compound & space group & system & method & remark & result & experiment \\
\hline
YCrO4F & C2/m, monoclinic & - & DFT (r2SCAN) & - & density ρ 3.56 g/cm³; energy relative to competing phases 4 meV atom⁻¹; E_coh per atom 5.70 eV per atom & - \\
WFe2B2 & Cmmm, orthorhombic & - & DFT (r2SCAN) & - & bulk modulus B 282 GPa & - \\
LiSbSe2 & Fd-3m, cubic & carriers: both & hybrid DFT (HSE06) & - & minimum direct CB1–CB2 splitting near the CBM (HSE06, up to 5 eV) 0.26 eV; smallest principal hole effective mass (HSE06) 0.75 m0; m_h* in the heaviest direction (HSE06) 0.75 m0; assured DOS mass m_d* for holes from HSE06 6.19 m0; HSE06 hole complexity factor 23.5; assured hole Fermi surface complexity factor (HSE06) 23.5 & - \\
NbGa2Al & I4/mmm, tetragonal & - & DFT (r2SCAN) & - & total magnetic moment per atom 0.00 μB per atom & - \\
Co4Ni8Ga & C2/m & - & DFT (r2SCAN) & - & shear modulus 96 GPa; Young's modulus E 251 GPa & - \\
Sr3NdGe4O12 & P4/mmm, tetragonal & - & r2SCAN+rVV10 & - & lowest principal plasma energy 3.30 eV; second-largest principal plasma energy ħω_p as a fraction of the largest 0.96; total solar absorptance of a smooth, flat surface 58 %; light transmittance τ_v of a layer of thickness 10 nm under daylight illumination 98 %; −ε_1/ε_2 at 633 nm 0.00; reflectivity R(λ = 633 nm) 0.00 % & - \\
Ni5Si3 & Pbam, orthorhombic & - & DFT (r2SCAN) & - & total magnetic moment per atom 0.00 μB per atom & - \\
HgBeTe2 & I-42d, tetragonal & - & DD-r2SCANH with spin-orbit coupling & - & computed electronic band gap 1.69 eV & - \\
TlF-II & - & - & HSE06 with spin-orbit coupling where it matters, at 300 K & - & m*_DOS,h (HSE06) 11.77 m0 & - \\
WTe2 & Pnma, orthorhombic & - & DFT (r2SCAN) & - & density ρ 8.72 g/cm³; energy relative to competing phases -66 meV atom⁻¹; E_coh per atom 4.29 eV per atom; DOS at E_F 0.11 per eV per atom & WTe2 (Pmn21): density 9.43 g/cm³ \\
Li2GeSe3 & Pmmn, orthorhombic & - & DFT (r2SCAN) & - & ΔE_f -0.83 eV per atom & - \\
Ba3In2Te4 & P-3m1, trigonal & - & DFT (r2SCAN) & - & density ρ 5.29 g/cm³; energy relative to competing phases 37 meV atom⁻¹; E_coh per atom 3.70 eV per atom & - \\
Cu3Hg2Ga3Ge4Te16 & P-4, tetragonal & - & DFT (r2SCAN) & - & ΔE_f -0.18 eV per atom & - \\
Ag2MgGeSe4 & I-42m & - & hybrid DFT (HSE06) & - & computed electronic band gap 1.19 eV & - \\
Bi17W3O33 & P1, triclinic & - & r2SCAN+U & - & bulk modulus B 47 GPa & - \\
NbIr2B2 & C2/m, monoclinic & - & DFT (r2SCAN) & - & computed electronic band gap 0.00 eV & - \\
Co3NiSi4 & R3, rhombohedral & - & DFT (r2SCAN) & - & width of the photon-energy interval showing hyperbolic behaviour 0.01 eV; CIELAB chroma C*_ab 4; lightness L* 73; a* -3; b* color value (+ yellow, − blue) 3; lowest principal plasma energy 2.51 eV & - \\
BaZn2As2 (101) surface & Pnma, orthorhombic & - & r2SCAN+rVV10 & may be polar & surface formation energy 0.88 J/m² & - \\
NaLi7Zn4Se4S4 & P3m1, trigonal & - & DFT (r2SCAN) & - & highest piezoelectric coupling k² for thickness-longitudinal vibration 11.8 %; e_33,max 0.77 C m⁻²; maximum effective transverse piezoelectric coefficient e31,f 0.68 C m⁻²; maximum longitudinal piezoelectric voltage coefficient 270.6 mV m/N; hydrostatic piezoelectric charge coefficient 13.7 pC/N; lowest principal piezoelectric d coefficient (E ∥ polar axis) -0.5 pC/N & - \\
KZr5N6 & P-3m1 & - & DFT (r2SCAN) & - & ΔE_f -1.73 eV per atom & - \\
Rb3ReO5 & P21 & - & r2SCAN0, of the electrons alone, at long wavelengths & - & Δn 0.080; refractive index (RI) 1.569 & - \\
Ge3P5 & Cm & - & r2SCAN+rVV10 & - & r2SCAN BTE mean free path Λ_50 at 50% thermal conductivity accumulation at 300 K 88.6 nm; τ_4ph⁻¹/τ_tot⁻¹ for heat-carrying modes (r2SCAN-BTE, T = 300 K) 8.0 % & - \\
hexagonal ErGaO3 & - & - & r2SCAN, Reuss's bound at 300 K & - & B_R (300 K, r2SCAN) 173.8 GPa & - \\
Zr2N2S & P-3m1 & - & r2SCAN+rVV10 & - & shear modulus 87 GPa; Young's modulus E 224 GPa & - \\
Zr2BeBC2 & R-3m, rhombohedral & - & DFT (r2SCAN) & - & ΔE_f -0.78 eV per atom & - \\
CdSn2O5 & Cmcm & wavelength: 355, thickness: 2000, diameter: 80, bias: 5, gap: HSE06, bands: semilocal, shift: 0.15 & a photodiode's simulation (drift-diffusion from r2SCAN and HSE06, with an input set by hand) & with an input set by hand & PD bandwidth 6.21 GHz; quantum efficiency at a wavelength of 355 nm 99 %; η × f_3dB 6.14 GHz; saturation photocurrent per unit area 590.1 A/cm² & - \\
NiRhTeO6 & P42nm, tetragonal & - & r2SCAN+U & - & MFP above which phonons contribute half of κ_L at 300 K from the Boltzmann transport equation with r²SCAN+U 89.9 nm; Γ_4ph/Γ_total of heat-carrying phonons at 300 K (r2SCAN+U, BTE) 3.0 %; enhancement of lattice thermal conductivity by isotopic purification at 300 K (r2SCAN+U) 2.7 % & - \\
SrZnO2 & Pnma, orthorhombic & temperature: 300 & hybrid DFT (HSE06) & - & lattice thermal cond. κ_latt ∥ c (T = 300 K, HSE06, Boltzmann eq.) 3.82 W m-1 K-1 & - \\
Ba5YO6 (10-1) surface & C2/m, monoclinic & - & DFT (r2SCAN) & - & WF 2.51 eV & - \\
CsYAgTe3 & Cmcm & - & optB86b-vdW & - & density ρ 5.66 g/cm³; energy relative to competing phases 35 meV atom⁻¹; DOS at E_F 0.48 per eV per atom & - \\
La4GeI5 (100) surface & C2/m, monoclinic & - & r2SCAN+rVV10 & - & WF 3.00 eV & - \\
PdCuGe & P-62m, hexagonal & - & DFT (r2SCAN) & - & bulk modulus B 152 GPa & - \\